Mg2AsI (space group R3m) by PBE -> lattice constant a 4.461 angstrom, length of lattice vector c 23.06 angstrom
LaCuSbO (space group P4/nmm), (100) surface, 8.2 Å film by PBE -> density of states N(E) averaged over approximately E_F ± 0.2 eV 0.381 states/eV per atom
C49 ZrSi₂ (001), 9.1 Å slab by PBE+rVV10L (remark: doubtful: it includes the strain energy of another functional's geometry) -> E_surf 1.75 J m-2
Ga2AlP2As (space group P3m1), (11-20) surface, 5.9 Å film by PBE0@PBE -> calculated lowest direct band-gap energy E_dir 1.862 eV
Ni3Al4 (space group C2/m) by MACE-MPA-0 (machine-learned potential) -> heat of formation -0.50 eV atom⁻¹
InSn (space group Cmme), (010) surface, 9.3 Å film by PBEsol -> calculated energy band gap 0.00 eV [expt.: bulk InSn (phase not stated): band gap 0 eV (a metal, no gap)]
HfTi₂N₃ (hafnium titanium nitride) (space group I4/mmm), (110)-oriented surface, 6.5 Å slab by PBEsol -> work function 2.65 eV
CsCo₂As₂ (cesium cobalt arsenide) (space group I4/mmm), Cu_Co, sublattice concentration 1/10 by PET-OMat-S (machine-learned potential) -> substitution energy 0.93 eV
WMoC₂ (tungsten molybdenum carbide) (space group Pmm2), neutral V_Mo, vs. pure elements, 32 atoms/cell by PW91 (remark: doubtful: it includes the strain energy of another functional's geometry) -> formation enthalpy 5.90 eV
Zr4CN (space group Cmmm), (100) surface, 7.6 Å film by optB86b-vdW (remark: doubtful: it includes the strain energy of another functional's geometry) -> E_surf 2.43 J m-2
B1 CdSe (110), 6.0 Å slab by LDA -> density of states N(E) averaged over approximately E_F ± 0.2 eV 0.349 states/eV per atom
FeCoNi₄B₆ (iron cobalt nickel boride) (space group Cm) by r²SCAN -> net magnetization 0.11 Bohr magnetons per atom
tetragonal zircon VBiO₄ (space group I4₁/amd), neutral Vac_Bi, supercell size: 36 atoms by PBE (remark: doubtful: the moment doesn't fit the electron count, so bands are partly filled on this k-mesh) -> total spin magnetic moment of the cell 2.356 μ_B, maximum spin magnetic moment on a single atom 0.264 μ_B
MgZnO₂ (magnesium zinc oxide) (space group Pmc2₁), Ag_Mg, sublattice concentration 1/8 by r²SCAN -> substitution energy 6.71 eV
CaBe₂Ge₂ (calcium beryllium germanide) (space group P4/nmm), (100)-oriented surface, 7.9 Å slab by LDA (remark: doubtful) -> density of states N(E) averaged over approximately E_F ± 0.2 eV 0.279 states/eV per atom
GaAlN₂ (gallium aluminum nitride) (space group P3m1), (112̄0)-oriented surface, 9.5 Å slab by HSE06@PBE -> CBM depth below vacuum 3.23 eV